crystal; symmetry; system; theory; largest shift of a host atom [Å]
Ba₃BAsO₃; P6₃/mmc; neutral copper at an interstitial site, 32-atom cell; PBE; 0.948
rock-salt GaN; -; neutral nitrogen self-interstitial, 32-atom cell; PBE; 0.638
Ag; -; neutral carbon at an interstitial site, 27-atom cell; r²SCAN; 0.109
Zr₃Si₃N₈; R3; neutral nitrogen vacancy (next to 1 Si), 28-atom cell; r²SCAN; 0.503